Calculated properties

- Al2O3 on Ga-terminated GaSb(001), Sb atom (bonded to 3 Ga at 2.61 to 2.68 Å; 2.1 Å into the GaSb from the interface) in a stack: HSE06 (remark: one small model of the interface) IAO partial charge on Sb in the ground state 0.13 e